Simulation summary

Task: estimate the r2SCAN+rVV10 result for tetragonal BaAu4SnSb2 in P4/mmm, tetragonal.
Answer: DOS at EF with SOC 0.32 per eV per atom

Q: What does r2SCAN give for tetragonal Ni4Ir2In2C in P4/mmm, tetragonal?
A: The DOS at EF with SOC is 0.39 per eV per atom.

Task: estimate the r2SCAN+U result for monoclinic NiPt2O2(AsO4) in C2/c, monoclinic.
Answer: DOS at EF with SOC 0.12 per eV per atom

Task: estimate the r2SCAN result for tetragonal Ca2Ir4SnGe3 in P-4m2, tetragonal.
Answer: DOS at EF with SOC 0.39 per eV per atom